Formula  Symmetry  Method  Distance to the next valence band [eV]
orthorhombic BaSrSn  Pnma  DFT-r2SCAN  0.29
orthorhombic Cs5SbO4F2  Amm2  r2SCAN+rVV10  0.03
Na2AgScCl6  R3  r2SCAN+rVV10  0.00
monoclinic CsK5I6  C2/m  r2SCAN+rVV10  0.00
monoclinic Li2HgCdF6  Cm  DFT-r2SCAN  0.00
trigonal NaMgInCl6  P-31c  r2SCAN+rVV10  0.00
Na3PrPm2S6  C2/m  DFT-r2SCAN  0.00
monoclinic Lu4Al2O9  P2_1/c  DFT-r2SCAN  0.00
tetragonal Sc2UO6  P4_2/mnm  DFT-r2SCAN  0.12
monoclinic Ba2Ca(BO3)2  C2/m  DFT-r2SCAN  0.00
monoclinic C10H13ClN2O4  P2_1  r2SCAN+rVV10  0.00
triclinic ZnV2O6  P-1  DFT-r2SCAN  0.00
trigonal Tl2WO4  P-3m1  DFT-r2SCAN  0.41
rhombohedral MgCdS2  R-3m  DFT-r2SCAN  0.00
lawsonite (CaAl2Si2O7(OH)2·H2O)  Pnma  DFT-r2SCAN  0.00
B8O  C2/m  DFT-r2SCAN  0.00
rhombohedral Na6OCl4  R-3c  DFT-r2SCAN  0.16
triclinic C17H16O3S  P-1  r2SCAN+rVV10  0.39
orthorhombic BaPb2HgF8  Pmmm  DFT-r2SCAN  0.11
antiperovskite Ca3SnO  Pm-3m  DFT-r2SCAN  0.00
β-RuP4  P-1  DFT-r2SCAN  0.21
perovskite PrRhO3  -  DFT-r2SCAN  0.17
orthorhombic Mg5(BO3)3F  Pnma  DFT-r2SCAN  0.00
K4BaV6O18  R3c  DFT-r2SCAN  0.00